Computed values

| crystal | case | theory | C–C–In bond angle [degrees] |
|---|---|---|---|
| InP (indium monophosphide) | carbon-carbon pair (CP–CP), charge +2, Cs symmetry, atom: the other of the defect's two C, with 1 C and 1 In as neighbours | r²SCAN | 155 |